Simulation summary

RPBE ΔSCF on r2SCAN+rVV10 geometries run on pristine W(110), C atom (bonded to 3 H and Si; one of 3 alike) of intact adsorbed SiMe3(NEt2), adsorption density 0.88 nm⁻² (remark: its lab check passed, but had no case like this) finished: C 1s core-level binding energy relative to EF (calibrated against one experimental peak) = 284.17 eV
r2SCAN meta-GGA run on RuAl in Pm-3m, Sb migration by the vacancy mechanism, starting from Sb on Ru's site and a vacancy of Ru, whose lowest pair has Sb moved to Al's site (remark: not checked against measurements; may not be converged with the cell's size; the host rearranges differently round the pair and the lone vacancy) finished: impurity–vacancy binding energy (positive if attractive) = 0.65 eV
r2SCAN meta-GGA run on hydroxylated monoclinic HfO2(001), with 7.6 bridging OH per nm², then modified (OH replaced by F: 0.9 per nm²), recoil ejection of Hf from the surface, kick along the outward normal to Hf, 5 Hf-O and 1 Hf-F bonds to the surface, 1.75 Å below the highest atom, 1.06 nm² cell at 0 K (remark: not checked against measurements) finished: unrelaxed binding energy of Hf (cost of removal as a neutral atom, all atoms fixed) = 25.05 eV
transition-state theory on PBEsol with r2SCAN+rVV10's prefactor run on single Sb adatom at a close-packed step on vicinal Cu(100) (remark: the same calculation in r2SCAN+rVV10 missed its lab check on barriers; the prefactor is assumed, and may be tenfold off) finished: per-path rate constant for interlayer exchange down the step at 25 °C = 140 s⁻¹, per-path rate constant for interlayer exchange down the step at 100 °C = 16000 s⁻¹, per-path rate constant for interlayer exchange down the step at 250 °C = 3.6e+06 s⁻¹, per-path rate constant for interlayer exchange down the step at 400 °C = 7.3e+07 s⁻¹
HSE06 (relaxed in HSE06) + transition-state theory with r2SCAN prefactors run on H_i defect in amorphous In-Ga-Zn oxide, cation ratio In:Ga:Zn = 3:2:1, 174-atom supercell, sample 5 (remark: a learned potential made the glass; the activation energy is too high, to judge by measurements) finished: log D (base 10, D in cm²/s) for the +1 charge state at 100 °C = -14.2, log D (base 10, D in cm²/s) for the +1 charge state at 200 °C = -11.7
HSE06 hybrid DFT run on diamond-cubic Ge in Fd-3m, As on Ge's site next to a vacancy of Ge, net spin 1 μB at charge -2 and 0 μB at charge -3 (remark: less sure for a partly filled level; such barriers missed their lab check, and real ones can be far lower) finished: classical thermal barrier for electron capture from the 1D configuration-coordinate model, starting charge state -2 = 0.07 eV, non-radiative electron-capture barrier by Marcus theory, starting from charge state -2 = 0.11 eV, Marcus-theory energy barrier to hole capture, initial charge -3 = 1.40 eV
DD-PBE0 on r2SCAN geometries run on additional Fe atom in F-doped silica glass (SiOF) with 7% F, EF at midgap (remark: not checked against measurements; the glass is a bond-switching model) finished: equilibrium charge state = 2 e
r2SCAN meta-GGA run on zincblende SiGe, Sb_{Si}-O_{i} associate, an ordered alloy, charge -1, Cs symmetry, atom: the defect's O, with 2 Si as neighbours finished: on-site force constant along the stiffest axis (all other atoms fixed) = 20.0 eV/Å², second-largest eigenvalue of the single-atom Hessian (all other atoms frozen) = 11.7 eV/Å², on-site force constant along the softest direction (all other atoms fixed) = 3.66 eV/Å²
r2SCAN meta-GGA run on Cr at a Σ = 11 (113)[1-10] symmetric tilt GB in body-centred cubic Mo, Mo substitutional site, 2.0 Å off the boundary plane, 1 solute/0.99 nm² (remark: this method missed its lab check) finished: solute binding energy relative to a substitutional site in bulk Mo, negative if bound = -0.20 eV
HSE06 hybrid DFT run on oxygen interstitial near the heterointerface of an amorphous ZrO2 film on amorphous Al2O3, 5.1 Å from interface 2 in a-Al2O3, bonded to 2 O for q = +2 and to 3 Al for q = -2 (remark: one site in one model; shallow levels aren't counted; the defect moves or rebonds away from this site; its depth differs with its charge) finished: q(EF = E_VBM), a-ZrO2 = 2 e, charge state of lowest formation energy at the conduction band minimum of amorphous ZrO2 = -2 e
PBEsol on HSE06 geometries run on SiO2 on (001)-oriented Si0.5Ge0.5 strained to match the silicon lattice, O vacancy (charge 0; 0.7 Å into the amorphous SiO2 from the interface; nearest its centre are Si at 1.3 Å, Si at 1.4 Å and O at 2.4 Å) in a stack (remark: atoms' shifts narrowly missed their lab check; one small model of the interface; the alloy is an ordered stand-in) finished: defect-induced initial-state ΔEB(Ge 2p) for one atom at a distance of 3.1 Å from the defect center = 0.09 eV, defect-induced initial-state ΔEB(O 1s) for one atom at a distance of 3.4 Å from the defect center = 0.06 eV, defect-induced initial-state ΔEB(Si 2p) for one atom at a distance of 3.4 Å from the defect center = 0.10 eV, defect-induced initial-state ΔEB(O 1s) for one atom at a distance of 3.7 Å from the defect center = 0.05 eV, defect-induced initial-state ΔEB(O 1s) for one atom at a distance of 3.9 Å from the defect center = 0.03 eV, defect-induced initial-state ΔEB(Si 2p) for one atom at a distance of 3.9 Å from the defect center = -0.01 eV
r2SCAN meta-GGA run on RuTi in Pm-3m, #221, vacancy-assisted beryllium migration, Ru sublattice, paired with V_Ru, rich limits at the elemental references or the onset of spontaneous vacancy formation, other compounds not considered (remark: this method missed its lab check; a structure wasn't relaxed in its final electronic state; an upper bound; diffusion in real samples may be far faster) finished: Ru-rich activation energy for diffusion via equilibrium vacancies = 7.04 eV, Ti-rich activation energy for diffusion via equilibrium vacancies = 5.34 eV